According to ωB97M-V/SMD//B3LYP-D4, the sixth transition state in the aqueous cleavage of the Si-N bond of Si(NH2)3-NHSiF3 (a cluster model of silicon nitride) by water (helped by H3PO4) (3 further explicit waters, etchant at 1 mol/L, associative path; at this point: Si-N breaks) has a Si-N WBO (bond to leaving group) of 0.13, a net atomic charge of the silicon centre from intrinsic atomic orbitals of 1.79 e and a partial charge on the leaving nitrogen from intrinsic atomic orbital analysis of -1.04 e.

According to HSE06 on r2SCAN geometries, an O atom (bonded to 3 In at 2.23 to 2.25 Å) in non-crystalline In2O3 (quenched sample no. 4, free of defects) (remark: such values missed their lab check; a learned potential made the glass) has a NQCC C_Q for ¹⁷O of 3.17 MHz.

According to r2SCAN meta-GGA, S at the Σ9 symmetric tilt grain boundary with [1-10] tilt axis and (221) habit plane in fcc Rh (0.87 nm² per solute atom) (remark: this method missed its lab check) has an impurity segregation energy from substitutional solution in bulk rhodium, energetically most favourable site (negative if bound) of -1.64 eV.

At the r2SCAN+rVV10 level, a freestanding (001)-oriented HfO2 thin film 8 cation layers thick, cut from the ferroelectric orthorhombic Pca2_1 phase (polar axis ∥ c, H2O coverage of 2 per 26 Å² cell on each face, face signs from as-cut P) (remark: not checked against measurements; the film left that phase as it relaxed, and what it became depends on the search) shows a mean bond length in cation plane 1 from the P+ surface of 2.116 Å, a mean bond length in cation plane 2 from the P+ surface of 2.111 Å, a mean bond length in cation plane 3 from the P+ surface of 2.110 Å, a mean bond length in cation plane 4 from the P+ surface of 2.109 Å, a mean bond length in cation plane 5 from the P+ surface of 2.109 Å and a mean bond length in cation plane 6 from the P+ surface of 2.109 Å.

According to ωB97M-V//ωB97X-D3(BJ), the gas-phase dissociation CuCp(PF3)⁻ → CuCp + PF3⁻ (remark: not checked against measurements) has a dissociation energy (T = 0 K) of 2.33 eV.

At the r2SCAN (VASP) level, substitutional Sb on the As sublattice at an anti-phase boundary on (110) in gallium arsenide (F-43m, No. 216) (after lateral translation from the ideal structure, q = 0, ΔE = E(defect at fault) − E(defect in bulk)) (remark: not checked against measurements; the reference site may not be converged) shows a relative energy of the site adjacent to 1 As and 3 Ga atoms at a distance of 1.1 Å from the middle of the fault of -0.212 eV, a segregation energy at a site with 4 gallium neighbours, 3.0 Å from the fault centre of 0.041 eV, a segregation energy at a site with 4 gallium neighbours, 5.0 Å from the fault centre of -0.009 eV and a segregation energy at a site with 4 gallium neighbours, 7.0 Å from the fault centre of 0.036 eV.

At the r2SCAN+rVV10 with HSE06 band edges level, Mo on the In site in AlAs4In3 (P-43m, No. 215) (alloy with ordered site occupancies) (remark: spin-orbit coupling matters here, and is left out; less sure for a partly filled d or f shell) shows a charge-state transition level (+/0) referenced to the VBM of 0.96 eV and a charge-state transition level (+/0) under the CBM of 0.08 eV.

At the r2SCAN+rVV10 level, H2O2/W(110), clean surface (coverage 0.88 per nm², reacted: split into 2 × OH (on W), 1 O-O bond opened) (remark: this method missed its lab check; other products may be lower) shows a reactive adsorption energy relative to the gas-phase molecule (negative = exothermic) of -6.57 eV.

According to PBE0-D3(BJ)//ωB97X-D3(BJ), gaseous Sn(NMe2)4 (name: tetrakis(dimethylamido)tin (TDMASn)) (remark: not checked against measurements) has a VIE of 7.22 eV, an adiabatic ionization energy of 6.89 eV, an adiabatic electron affinity of 0.37 eV and an anion vertical electron detachment energy (VEDE) of 1.49 eV.

According to PBE0-D3(BJ)//ωB97X-D3(BJ), the gas-phase abstraction pathway from MoF5 + CH3 to MoF4 + CH3F (remark: the same calculation in ωB97M-V missed its lab check on activation energies) has an activation enthalpy ΔH‡ at 298 K for the triplet pathway from isolated reactants of 18.3 kJ/mol.

According to LAK on r2SCAN geometries, a Zn atom (bonded to 3 O; 3.16 Å from the defect) at an O vacancy holding one H (charge +1; as H on metal; the missing O was bonded to 1 Ga and 3 Zn; nearest metals Ga at 1.9 Å, Zn at 2.1 Å, Zn at 2.7 Å, Zn at 3.3 Å and Zn at 3.4 Å) in low-density amorphous structure of InGaZnO4 at 5.53 grams per cubic centimetre (remark: such values missed their lab check; a learned potential made the glass) has a ⁶⁷Zn quadrupolar coupling constant C_Q of 47.4 MHz.

According to HSE06 on r2SCAN+rVV10 geometries, wurtzite Al0.75Sc0.25N with Zn on 8.33% of the cation sites and O on 8.33% of the anion sites (stress-free, one quasi-random Al32Sc12Zn4N44O4 cell, uniform polarization reversal through the layered hexagonal structure) has a theoretical band gap Eg (at the transition state) of 3.12 eV.

At the DD-r2SCAN level, N on the Si site in zinc-blende GeSi (F-43m, No. 216) (ordered alloy, total magnetic moment 1 μB for q = 0 and 0 μB for q = -1, metastable configuration for q = -1) (remark: the same atoms are lower as another defect; such values missed their lab check) shows a full width at half maximum of the emission band at 0 K for electron capture at charge 0 of 0.07 eV and an emission FWHM at 0 K for hole capture in charge state -1 of 0.07 eV.

At the ωB97M-V//ωB97X-D3(BJ) level, gaseous Re(O)H⁺ (doublet, cation of: hydridooxorhenium) (remark: a ground state's spin is unsure) shows an electronic energy of the S = 3/2 state relative to the S = 1/2 state of 0.13 eV.

At the r2SCAN meta-GGA level, decohesion at a (111) layer of chromium atoms substituting for copper in copper (Fm-3m, No. 225) (Cr at the cleaved surface after relaxation, Cr areal density 4.52 nm⁻², i.e. 1 per 4 in-plane primitive cells, uncharged cell, interlayer spacing 2.06 Å at the cut) shows a QTAIM atomic charge q(Cr) of 0.66 e, a shortest Cr-Cu interatomic distance of 2.54 Å, a Cr height above the topmost host atom of 0.26 Å and a local magnetic moment on Cr of 3.46 μB.

At the HSE06 + Boltzmann transport with a constant mean free path level, Ir3Sn7 (Im-3m, No. 229) (r2SCAN lattice parameters and atomic positions) (remark: not checked against measurements; its Fermi surface is small, so slight doping could change this greatly) shows an orbital MR (B ⊥ I, Bλ = 100 T nm, three-axis average) of 5.6 %, an orbital MR (B ⊥ I, Bλ = 1000 T nm, three-axis average) of 320 %, an orbital contribution to the longitudinal magnetoresistance at Bλ = 100 T nm, averaged over x, y and z of 0.72 % and an orbital contribution to the longitudinal magnetoresistance at Bλ = 1000 T nm, averaged over x, y and z of 3.6 %.

According to GGA-PBEsol, wz-AlN with Si and compensating vacancies on 6.25% and 2.08% of the cation lattice sites, respectively ((0001) layer biaxially strained by -1%, one quasi-random Al44Si3N48 structure, one polar domain) (remark: not checked against measurements) has an elastic stiffness constant C11 of 384 GPa, an elastic stiffness constant C12 of 145 GPa, an elastic stiffness constant C13 of 104 GPa, an elastic stiffness constant C33 of 371 GPa and an elastic stiffness constant C44 of 104 GPa.

At the optB88-vdW//rev-vdW-DF2 level, the reaction BH3* → BH2* + H* on Ru(0001) precovered with 5.9 Cl per nm² (1.02 nm² cell) (remark: not checked against measurements) shows an energy change of the surface reaction, each species adsorbed on its own of -0.22 eV.

At the r2SCAN with HSE06 band edges level, interstitial P in ZrO2 (Pca21) (remark: a lower state may be missing; the host's gap may be too narrow) shows a charge-state transition level (3+/+) referenced to the VBM of 3.51 eV and a charge-state transition level (3+/+) under the CBM of 1.99 eV.

According to DFT-LDA, ZrO2 (Pca2₁) doped with Te at 3.12% of the cation sublattice (stress-free, one Zr31TeO64 SQS, homogeneous ferroelectric reversal along the tetragonal-mediated path) (remark: the same calculation in r2SCAN+rVV10 missed its lab check; real films switch at far lower fields) has an intrinsic coercive field for forward switching, from the steepest slope of the energy path of 13.2 MV/cm and a theoretical intrinsic coercivity from the steepest slope of the polarization-reversal path, backward of 13.0 MV/cm.

According to r2SCAN+rVV10, one Xe atom in hydrogenated amorphous silicon nitride (a-SiN:H, 20 at.% H, Si44N62H26 supercell) (at rest in the deepest energy well of a single cell, centered 3.12 Å from the closest atom of the undisturbed matrix, with a closest contact of 3.12 Å between Xe and H) (remark: the glass is a bond-switching model) has a net charge on the Xe atom by Bader partitioning of 0.01 e, a max. glass-atom displacement of 0.71 Å and a glass deformation energy E_def of -0.01 eV.

At the r2SCAN-D4//ωB97M-V level, the gas-phase reaction WF5 + NH3 → WF4(NH2) + HF (remark: not checked against measurements; the reactants first form a complex; the barrier from the reactants' complex may be much higher) shows a Δ‡H (one step, 298 K, from separated reactants) of -15.8 kJ/mol.

At the GGA-PBEsol level, the band of the N-H stretch of NH bonded to two Si (9 modes per cell) on β-Si3N4(0001) with 6.0 F and 6.0 NH per nm² (1.5 nm² surface cell) (remark: not checked against measurements; rough, from few k-points) shows an IR intensity per cell summed over both in-plane directions of 240 km/mol.

At the r2SCAN meta-GGA level, an In atom (bonded to 5 O; to 6 O without the defect; 2.17 Å from the defect) at an O vacancy (charge +2; the missing O was bonded to 3 In; nearest metals In at 2.2 Å, In at 2.2 Å, In at 2.8 Å, In at 3.3 Å and In at 3.6 Å) in In-Zn-O in the amorphous phase (In:Zn at. ratio 2:1) (remark: not checked against measurements; a learned potential made the glass; includes a lasting rearrangement of the glass; without the cell's charged background, about 0.2 eV higher per unit of positive charge; with the core hole its sign may differ) shows an initial-state In 1s core-level binding energy shift relative to the In average in the defect-free film of 0.73 eV and an initial-state contribution to the In 1s binding energy shift, referenced to the same atom with no defect present of 0.35 eV.

At the HSE06 on r2SCAN geometries level, ZnO (hexagonal, P63mc) with 6.25% Mg occupancy on the Zn site (2.6×10²¹ cm⁻³) (neutral dopants in a periodic supercell, undoped r2SCAN lattice parameters, without SOC) (remark: not checked against measurements) shows a CB velocity ratio (doped/undoped, corrected for zone folding, at the EF expected for 1 e⁻ per dopant) of 1, an unfolded conduction band (CB) weight at the Fermi level for an electron density equal to the dopant density of 99 %, a fraction of conduction-band weight on magnesium at the level one electron per dopant would fill to of 0.8 % and a projected weight of the undoped conduction band on the atom to be replaced, at the level one electron per dopant would reach of 2.7 %.

At the r2SCAN meta-GGA level, an O atom (neighbours Ga at 1.88 Å (which has 3 O), Ga at 1.93 Å (5 O), Ga at 1.98 Å (5 O), Ga at 2.27 Å (5 O); 2.89 Å from the defect) at interstitial H (charge -1; as H on metal; nearest metals Ga at 1.5 Å, Ga at 2.9 Å, Ga at 2.9 Å, Ga at 3.0 Å and Ga at 3.0 Å) in amorphous Ga2O3 (remark: such values missed their lab check; a learned potential made the glass; usually not the lowest form at this charge; includes a lasting rearrangement of the glass) shows a NQCC C_Q for ¹⁷O of 3.25 MHz and an asymmetry parameter η of the electric field gradient tensor of 0.38.

At the rev-vdW-DF2 level, a SiClOH surface species on tetragonal MoSi2(110) with Mo and Si in the outermost layer (remark: this method missed its lab check) shows an energy of formation from H2O(g), SiH4(g), HCl(g) and H2(g) of -2.59 eV.

At the r2SCAN meta-GGA level, an additional O atom in a-Ru37Ta37N26 (average over simulation cells) (remark: not checked against measurements; an unconverged hop may be higher; a learned potential made the glass) shows a zero-point correction to the activation energy of permeation (from triplet O2 gas) of 0.02 eV and a zero-point correction to the activation energy of diffusion of -0.02 eV.

At the ωB97M-V//r2SCAN+rVV10 level, RuO4 adsorbed on the α-cristobalite SiO2 (101) surface (4.9 single silanols nm⁻²) (0.61 intact molecules per nm²) (remark: the same calculation in r2SCAN+rVV10 missed its lab check) shows a binding energy to the surface (negative if bound) of -0.42 eV.

At the HSE06 on r2SCAN+rVV10 geometries level, α-PbO2-type TiO2 with 2 Dy for Ti and 1 O vacancy in 12 formula units (lowest arrangement found, stress-free) (remark: the same calculation in r2SCAN+rVV10 missed its lab check; the rutile cell is partly reconstructed; the rutile cell can't hold a distortion that may lower it; the α-PbO2-type cell is partly reconstructed; these methods wrongly put other TiO2 phases below rutile; the α-PbO2-type cell's phonons weren't tested) shows a relative energy (rutile = 0) of -62.8 meV per formula unit.

At the transition-state theory on r2SCAN+rVV10 (no better than guessing on published processes) level, the initial uptake of MoF6 with no inhibitor on bare Mo(110) versus amorphous Si2N2O with 1.7 NH2, 3.4 OH and 3.4 NH per nm² (precursor at 10 Pa) (remark: this method missed its lab check on sticking probabilities; first steps on ideal surfaces, not a film's selectivity; one patch of a glass that a learned potential made; the slab has a lower form; this approach missed its lab check on selectivity; uptake on Mo(110) may be too high) shows a log10 of the Mo(110)/Si2N2O uptake rate ratio at 250 °C of 0.6, a log10 of the Mo(110)/Si2N2O uptake rate ratio at 400 °C of 1.5 and a log10 of the Mo(110)/Si2N2O uptake rate ratio at 550 °C of 2.2.

According to HSE06 ΔSCF on r2SCAN geometries, C on the Al site neighboring the H interstitial in corundum (alumina) (charge +2, atom: O with 1 C at 1.29 Å and 2 Al at 1.98 to 1.99 Å, 1.3 Å from the defect) (remark: such values missed their lab check) has a binding-energy shift of the O 1s photoemission peak from its position in the defect-free material of 3.40 eV.